Calculated properties

Calculations on antiperovskite Ce₃AlN(2 2 1) surface with DFT (r2SCAN) yield a surface energy σ of 1.21 J/m2. With r²SCAN+rVV10, we obtain for K4SeBr2 (I41/amd) a theoretical band gap of 2.52 eV. With DFT (r2SCAN), we obtain for WC-type zirconium monosulfide a bulk modulus B_0 of 147 GPa. Calculations on TaNi₂Ru(1 0 0) surface (P4/mmm) with DFT (r2SCAN) yield a surface energy σ of 2.96 J/m2. Calculations on BaThPd₂P₂ (P6₃/mmc) with DFT (r2SCAN) yield a ρ_calc of 8.01 g/cm3, an energy relative to competing phases of -38 meV/atom, a cohesive energy of 5.12 eV atom⁻¹ and a density of states at the Fermi energy of 0.08 per eV per atom. With DFT (r2SCAN), we obtain for magnesium aluminate spinel(1 0 0) surface (Fd3̄m) a surface energy σ of 1.61 J/m2. Experiment gives MgAl2O4 (spinel, Fd-3m) a mean surface energy of 1.8 J/m² (surface enthalpy, average over faces, derived indirectly, oxide melt solution calorimetry). With DFT (r2SCAN), we obtain for Cu₇Be (Fm3̄m) a ρ_calc of 8.50 g/cm3, an energy relative to competing phases of 35 meV/atom, a cohesive energy of 3.88 eV atom⁻¹ and a density of states at the Fermi energy of 0.32 per eV per atom. With r²SCAN+U, we obtain for MgV₃O₉ (C2/c) a V/N of 15.9 Å^3/atom. Calculations on rhombohedral BaTiO3 (R3m) with DFT (r2SCAN) yield an electron polaron level below the CBM of 0.91 eV, a stabilization energy due to electron self-trapping of 0.27 eV and a depth of the small electron polaron state localised on titanium of 0.91 eV. With DFT (r2SCAN), we obtain for Zr₆N(101̄0) surface (P3̄1m) a vacuum work function of 3.09 eV. Calculations on Sr2CaP2 (Pnma) with DFT (r2SCAN) yield an E_f of -1.24 eV atom⁻¹. Calculations on V2BN (Cmcm) with DFT (r2SCAN) yield a bulk modulus B_0 of 268 GPa. Calculations on TaNbO₄ (P2₁/c) with hybrid DFT (HSE06) yield an E_f of -2.67 eV atom⁻¹. With DFT (r2SCAN), we obtain for SrAu₄Cd₂(3 1 2) surface (I4/mmm) a vacuum work function of 4.04 eV. With hybrid DFT (HSE06), we obtain for Zn₃CoFe₈O₁₆ (P4̄m2) a magnetic moment per atom of 0.00 μ_B/atom. With DFT (r2SCAN), we obtain for Y₁₆AgZn₇S₃₂(3 1 0) surface (P4̄3m) a surface energy σ of 0.65 J/m2. With DFT (r2SCAN), we obtain for Pd₃Te₂ (Ibam) a ρ_calc of 9.53 g/cm3, an energy relative to competing phases of 60 meV/atom, a cohesive energy of 3.71 eV atom⁻¹ and a density of states at the Fermi energy of 0.59 per eV per atom. Measurements on Pd3Te2 (Rh3Te2 type, Cmcm) find a density of 9.87 g/cm³ (X-ray density, X-ray diffraction). Calculations on Ca₂Ga₂Se₅(0001) surface (P3̄m1) with r²SCAN+rVV10 yield a surface energy σ of 0.12 J/m2. With DFT (r2SCAN), we obtain for Zr₂NbC₃ (Pnma) an elongation ratio of the Wulff shape of 1, an equilibrium crystal shape (ECS) flatness of 1, a surface area fraction of the dominant form on the equilibrium crystal shape of 67 %, a mean surface energy of the equilibrium morphology of 1.56 J/m2, an E_form (5 nm NP) of -0.707 eV atom⁻¹ and an equilibrium crystal shape (ECS) sphericity Ψ of 0.81. With DFT (r2SCAN), we obtain for MnPtBe₂(3 3 1) surface (Fm3̄m) a vacuum work function of 4.43 eV. Calculations on BiSc₇In₂₄S₄₈ (R3) with r²SCANh yield a theoretical band-gap energy (incl. SOC) of 2.00 eV, a ρ_calc of 4.53 g/cm3 and an energy relative to competing phases of 43 meV/atom. Calculations on D022 niobium trialuminide(1 1 0) surface with r²SCAN+rVV10 yield a surface energy σ of 2.26 J/m2. Calculations on Liᵢ in Sr₄HfO₆ (R3̄c) with the study of a defect (r²SCAN, against HSE06's band edges, with one trapped carrier's self-interaction removed) yield a formation energy of the defect with the Fermi level at mid-gap, under growth conditions that favour it of 0.17 eV and an interstitial E_f at E_F = E_g/2 (elemental chemical potential) of 0.17 eV. Calculations on wurtz-stannite Ag₂CdGeS₄ with r²SCAN, Reuss's bound at 300 K yield a r2SCAN Reuss-averaged bulk modulus at 300 K of 56.7 GPa. Calculations on LiCu₃S₃ (R3̄) with DFT (r2SCAN) yield a V/N of 16.3 Å^3/atom. Calculations on La₂ScSi₂ (P4/mbm) with DFT (r2SCAN) yield a lowest plasma frequency ω_p along any direction of 2.27 eV, a maximum plasma frequency over all directions of 2.42 eV, an unscreened plasma frequency along a of 2.42 eV, a Drude plasma frequency for E ∥ b of 2.42 eV, a plasma frequency ω_p along c of 2.27 eV and a v_F (rms) of 2.73 10⁵ m/s. With r²SCAN+rVV10, we obtain for a neutral S vacancy in CdAlSbS (Pca21) a change in total supercell magnetisation on introducing a vacancy of 0.00 Bohr magnetons. With DFT (PBEsol), we obtain for K₂Ni₁₂As₇(123̄1) surface (P6̄) (no spin) a surface energy σ of 0.90 J/m2. Calculations on LaNiAsO (P4/nmm) with DFT (r2SCAN) yield a V/N of 17.4 Å^3/atom. Calculations on Ag₂CdSiO₄ (I4̄) with DFT (r2SCAN) yield a magnetic moment per atom of 0.00 μ_B/atom. With DFT (r2SCAN), we obtain for magnesium zirconate (R3c) a ρ_calc of 4.74 g/cm3, an energy relative to competing phases of 49 meV/atom and a cohesive energy of 6.56 eV atom⁻¹. Calculations on YMn2Si2 (I4/mmm) with DFT (r2SCAN) yield an E_f of -0.63 eV atom⁻¹.